Simulation summary

compound  case  method  remark  substitutional formation energy E_form (Ti supplied by solid titanium, Si removed to solid silicon) [eV]  solute segregation energy (zero at the corresponding site 4.2 Å deep, negative where this site is more stable) [eV]
Ti in place of one Si atom 1.4 Å below the Si-terminated MnP-type RhSi(011) surface  axes b < a < c  rev-vdW-DF2  this method missed its lab check on pure metals  0.97  -0.08